Calculated properties

β-Si3N4 (0001) surface without adsorbates, surface N atom (bonded to N and Si; 0.6 Å above the adsorbate-free surface's top heavy atom) beside reacted O3 (split into O (on Si) and O2 (on N and Si)), 0.67 nm⁻² coverage
functional: HSE06 ΔSCF on r2SCAN+rVV10 geometries
remark: its lab check passed, but had no case like this; the surface is metastable, as it has a lower form; other products may be lower; less sure, as electrons probably drifted into a level that the hole pulls down
N 1s binding energy (referenced to the vacuum level of the adsorbate-free surface, calibrated to one measured line): 403.93 eV
ΔE_B(N 1s) relative to the substrate line: 1.27 eV

α-cristobalite SiO2 (101) with silanol number α_OH = 4.9 nm⁻² (single silanols), N atom (in C8H20MoN3; bonded to C and Mo; accepting an H bond from O; one of 2 alike) of the adsorbed product of the step O-Mo(NtBu)2(NMe2)* + NH3 → O-Mo(NtBu)2(NH2)* + HNMe2 (earlier: Mo(NtBu)2(NMe2)2 binds at O-H and loses NMe2 as HNMe2), 0.61 nm⁻² coverage
functional: HSE06 ΔSCF on r2SCAN+rVV10 geometries
remark: its lab check passed, but had no case like this; the product may have lower forms
N 1s binding energy (referenced to the vacuum level of the adsorbate-free surface, calibrated to one measured line): 403.09 eV